We ran r2SCAN on r2SCAN+rVV10 geometries on a V atom (in C3H8O3V; bonded to 3 O, and to O of the surface) of the adsorbed product of the step O-VO(OiPr)2* + H2O → O-VO(OH)(OiPr)* + iPrOH (earlier: VO(OiPr)3 binds at O-H and loses OiPr as iPrOH) on (101) face of alpha-cristobalite SiO2 carrying 4.9 hydroxyls per square nanometre as single silanols (coverage 0.61 × 10¹⁴ cm⁻²) (remark: the product may have lower forms) and found that its ground-state QTAIM charge of V is 2.21 e.
When an O atom (bonded to 2 In and 2 Zn; 2.79 Å from the defect) at an O vacancy (charge 0; the missing O was bonded to 1 In, 1 Ga and 2 Zn; nearest metals Ga at 1.6 Å, In at 1.6 Å, Zn at 2.7 Å, Zn at 2.9 Å and Ga at 3.1 Å) in amorphous 1:1:2 indium-gallium-zinc oxide is calculated with r²SCAN (remark: such values missed their lab check; a learned potential made the glass), the ¹⁷O NMR quadrupolar coupling parameter C_Q is 1.68 MHz and the asymmetry parameter of the nuclear quadrupole interaction is 0.20.
When the band of the bend of CH bonded to two C and Ru (the 4th highest in wavenumber of 5 such; 2 modes per cell) at the reacting site after the step O-H* + Ru(EtCp)2 → O-Ru(EtCp)* + EtCpH on (0001)-oriented α-Al2O3 with a hydroxylated surface (15.3 bridging OH sites/nm²) (cell area 1.4 nm²) is calculated with r2SCAN+rVV10 (remark: such values missed their lab check in r2SCAN+rVV10; the product may have lower forms), the lower end of the band's harmonic frequency range is 871 cm^-1, the highest harmonic frequency in the band is 902 cm^-1, the harmonic vibrational frequency for an electric field normal to the surface is 889 cm^-1 and the ω_harm (E ∥ surface) is 897 cm^-1.
We ran r²SCAN on the near-interfacial B_Si defect with H incorporated in HfO2-on-Si(001) (located 0.0 Å into the amorphous HfO2 film from interface 1, the upper (001) silicon surface) (remark: one site in one model; shallow levels aren't counted; the passivant doesn't stay bonded at the defect; includes a wider rearrangement of the stack) and found that its thermodynamically stable charge state with the Fermi level at the Si valence band maximum is 2 e and its equilibrium charge state at EF = EC in Si is 0.00 e.
When Ag/Si(100)-p(2×2) (single adatom, clean surface with buckled dimers) is calculated with transition-state theory on rev-vdW-DF2 with r2SCAN+rVV10's prefactor (remark: the same calculation in r2SCAN+rVV10 missed its lab check on barriers), the hopping rate per path in the second easiest direction at 25 °C is 91 s⁻¹, the hopping rate per path in the second easiest direction at 100 °C is 13000 s⁻¹, the hopping rate per path in the second easiest direction at 250 °C is 3.5e+06 s⁻¹ and the hopping rate per path in the second easiest direction at 400 °C is 7.9e+07 s⁻¹.
We ran r2SCAN+rVV10//rev-vdW-DF2 on Cu(cyclo[CH2CH2CHCHCH2CHCHCH])(hfac) adsorbed on Al/Cu-terminated η2-CuAl(001) (axes b < c < a) (hfac: hexafluoroacetylacetonate) (remark: the same calculation in rev-vdW-DF2 missed its lab check; close to its periodic image, so may depend on the cell's size) and found that its formation energy w.r.t. Cu(s) + CH4(g) + H2O(g) + HF(g) + H2(g) is 16.16 eV.
When the O(P)-O(P) complex in GaP (charge -2, C1 symmetry, atom: the defect's O with the longer distance to its nearest Ga, with 3 Ga as neighbours) is calculated with r²SCAN (remark: the cell may be too small), the maximum eigenvalue of the atom's 3×3 on-site Hessian block (all other atoms frozen) is 13.3 eV/Å², the on-site force constant along the intermediate principal axis (all other atoms fixed) is 10.9 eV/Å² and the lowest eigenvalue of the single-atom Hessian (all other atoms frozen) is 3.85 eV/Å².
When NbF5 adsorbed on Cl-precovered (7.8 nm⁻²) Si-terminated NbSi2(10-12) (surface cell area 1.53 nm²) is calculated with r2SCAN+rVV10//rev-vdW-DF2 (remark: the same calculation in rev-vdW-DF2 missed its lab check on clean surfaces; the surface itself rearranges; the layer rearranges into a lower form than its reference; the layer has a lower arrangement that the search missed), the energy of adsorption (negative = exothermic) is -0.60 eV.